Simulation summary

Calculations on hexagonal Cs3Pt3In5 (P-6m2, #187) with DFT-r2SCAN yield a decomposition energy ΔE_d (compound minus competing phases) of 23 meV per atom and a total density of states (TDOS) at E_F of 0.25 per eV per atom.

Calculations on Au4Be3 (P4/mmm) with DFT-r2SCAN yield a decomposition energy ΔE_d (compound minus competing phases) of 36 meV per atom and a total density of states (TDOS) at E_F of 0.24 per eV per atom.

With r²SCAN+rVV10, we obtain for triclinic Si4B30As4P (P-1, #2) a decomposition energy ΔE_d (compound minus competing phases) of 24 meV per atom and an energy of cohesion of 5.93 eV/atom.

Calculations on HfPo2Te3 (Cmcm) with vdW-DF3-opt2 (remark: with spin-orbit coupling) yield a decomposition energy ΔE_d (compound minus competing phases) of 72 meV per atom.

With DFT-r2SCAN, we obtain for Fe6GeTe6S2 (C222) a decomposition energy ΔE_d (compound minus competing phases) of 17 meV per atom and a total density of states (TDOS) at E_F of 0.06 per eV per atom.

With DFT-r2SCAN, we obtain for rhombohedral Pt16Sn15S17 (R3, #146) a decomposition energy ΔE_d (compound minus competing phases) of 33 meV per atom.

Calculations on MnP-type PdSi with DFT-r2SCAN yield a decomposition energy ΔE_d (compound minus competing phases) of 2 meV per atom and a total density of states (TDOS) at E_F of 0.25 per eV per atom.

Calculations on hexagonal Au3Cr7O12 (P63/mcm, #193) with r²SCAN+U yield a decomposition energy ΔE_d (compound minus competing phases) of 56 meV per atom.